First-principles data

YAuAgIn (space group Imm2); rev-vdW-DF2; near-Fermi-level density of states (DOS, window half-width ≈ 0.4 eV) 0.372 states/eV per atom
Zn₃Ba₄Ge (space group Pmm2, orthorhombic); r2SCAN meta-GGA; near-Fermi-level density of states (DOS, window half-width ≈ 0.4 eV) 0.849 states/eV per atom
CoNbHfSi₂ (space group C2/m, monoclinic); r²SCAN+SOC; near-Fermi-level density of states (DOS, window half-width ≈ 0.4 eV) 0.537 states/eV per atom
CuCo₃La₂As₄ (space group P4̄m2, tetragonal); PBEsol+SOC; near-Fermi-level density of states (DOS, window half-width ≈ 0.4 eV) 0.638 states/eV per atom; largest local magnetic moment (spin contribution) 0.904 μ_B; maximum absolute m_orb over all atomic sites 0.130 μ_B
Al₂Ti₆P (space group P6̄2m, hexagonal), neutral titanium vacancy defect (Vac_Ti) (14-fold site), supercell of 54 atoms; MS0; near-Fermi-level density of states (DOS, window half-width ≈ 0.4 eV) 0.864 states/eV per atom
Ni₃VSe₄ (space group P4̄3m, cubic), neutral selenium vacancy defect (Va_Se), supercell of 32 atoms; HSE06 hybrid DFT; near-Fermi-level density of states (DOS, window half-width ≈ 0.4 eV) 0.539 states/eV per atom
AlMoNbC (space group P6₃mc, hexagonal), neutral aluminum vacancy defect (Vac_Al), supercell of 32 atoms; HSE06 hybrid DFT; near-Fermi-level density of states (DOS, window half-width ≈ 0.4 eV) 0.335 states/eV per atom
Ga₂CuInO₄ (space group C2/m, monoclinic), neutral indium vacancy defect (Vac_In), supercell of 32 atoms; HSE06 hybrid DFT; near-Fermi-level density of states (DOS, window half-width ≈ 0.4 eV) 0.071 states/eV per atom
Au₃Pt₂Ba (space group P6/mmm, hexagonal), neutral platinum vacancy defect (Vac_Pt), supercell of 36 atoms; DFT (PBEsol); near-Fermi-level density of states (DOS, window half-width ≈ 0.4 eV) 0.416 states/eV per atom
Pt3Si (space group Pnma), As substituting for Si, 1 in 8; HSE06 hybrid DFT; near-Fermi-level density of states (DOS, window half-width ≈ 0.4 eV) 0.230 states/eV per atom
Au₂YSi₂ (space group I4/mmm, tetragonal); DFT (PBEsol); near-Fermi-level density of states (DOS, window half-width ≈ 0.4 eV) 0.246 states/eV per atom
Nb₃CN₂ (space group P2₁, monoclinic), hydrogen atom occupying a nitrogen lattice site (H_N) (site 1 of 2), 1/8 substitution; r2SCAN meta-GGA; near-Fermi-level density of states (DOS, window half-width ≈ 0.4 eV) 0.344 states/eV per atom
C15 LaPt2 (space group Fd-3m), Ni substituting for Pt, 1 in 16; vdW-DF3-opt2; near-Fermi-level density of states (DOS, window half-width ≈ 0.4 eV) 0.536 states/eV per atom
UAuCu4 (space group F-43m); DFT-LDA (remark: not the ground state); near-Fermi-level density of states (DOS, window half-width ≈ 0.4 eV) 1.497 states/eV per atom; DOS spin polarization near E_F 66.55 %; largest local magnetic moment (spin contribution) 1.182 μ_B
IrZr₃N (space group Cmcm, orthorhombic), tin atom occupying a zirconium lattice site (Sn_Zr) (15-fold site), 1/18 substitution; HSE03; near-Fermi-level density of states (DOS, window half-width ≈ 0.4 eV) 0.465 states/eV per atom
Mo₅Nb₃CN₇ (space group Pm, monoclinic), neutral antisite niobium on the molybdenum sublattice (Nb_Mo) (site 1 of 5), supercell of 32 atoms; HSE06 hybrid DFT; near-Fermi-level density of states (DOS, window half-width ≈ 0.4 eV) 0.222 states/eV per atom
Al₁₁Ti₅ (space group Pmm2, orthorhombic), zinc atom occupying an aluminum lattice site (Zn_Al) (site 2 of 11), 9.09% Zn substitution; DFT (PBEsol); near-Fermi-level density of states (DOS, window half-width ≈ 0.4 eV) 0.761 states/eV per atom
YZr2Co9 (space group R3m); DFT (PBEsol); near-Fermi-level density of states (DOS, window half-width ≈ 0.4 eV) 1.360 states/eV per atom; DOS spin polarization near E_F -41.96 %; largest local magnetic moment (spin contribution) 1.188 μ_B
AlMo₂C (space group R3m, rhombohedral), niobium atom occupying a molybdenum lattice site (Nb_Mo) (site 2 of 2), 1/14 substitution; HSE06 hybrid DFT; near-Fermi-level density of states (DOS, window half-width ≈ 0.4 eV) 0.398 states/eV per atom
6R-TaSe₂ (space group R3m, rhombohedral); rVV10; near-Fermi-level density of states (DOS, window half-width ≈ 0.4 eV) 0.579 states/eV per atom
Ce2YCd9 (space group Immm); PBEsol+SOC; near-Fermi-level density of states (DOS, window half-width ≈ 0.4 eV) 1.499 states/eV per atom; largest local magnetic moment (spin contribution) 0.751 μ_B; maximum absolute m_orb over all atomic sites 0.769 μ_B
Ru₂HfGe (space group Fm3̄m, cubic), antimony atom occupying a germanium lattice site (Sb_Ge), 1/8 substitution; HSE06 hybrid DFT; near-Fermi-level density of states (DOS, window half-width ≈ 0.4 eV) 0.391 states/eV per atom
W₂V (space group I4/mmm, tetragonal); r2SCAN meta-GGA; near-Fermi-level density of states (DOS, window half-width ≈ 0.4 eV) 0.510 states/eV per atom
Ti₃CAsN (space group P3̄m1, trigonal), sulfur atom occupying a nitrogen lattice site (S_N), 1/8 substitution; r2SCAN meta-GGA; near-Fermi-level density of states (DOS, window half-width ≈ 0.4 eV) 0.401 states/eV per atom